Simulation summary

InGaZnO4 (R3m) with As on 11.1% of the Ga sites (1.4×10²¹ cm⁻³), crystal with Ga and Zn in separate layers, periodic array of neutral dopants, at the undoped r2SCAN lattice, a competing form, site symmetry 1 by r²SCAN (remark: not checked against measurements) → energy relative to the preferred form with site symmetry m 0.11 eV, mean bond distance between the arsenic atom and its first neighbours 2.156 Å, minimum nearest-neighbour distance of As 1.820 Å, longest As nearest-neighbor bond length 3.131 Å, off-centre displacement of arsenic 0.23 Å
2H-MoS2 (P63/mmc) with Br on 1.56% of the S sites (5.8×10²⁰ cm⁻³), bulk layered crystal, periodic array of neutral dopants, at the undoped r2SCAN+rVV10 lattice, a competing form, site symmetry 3m by r2SCAN+rVV10 (remark: not checked against measurements) → energy relative to the preferred form with site symmetry m 0.04 eV, mean bond distance between the bromine atom and its first neighbours 2.633 Å, off-centre displacement of bromine 0.28 Å, total spin moment per impurity 0.89 Bohr magnetons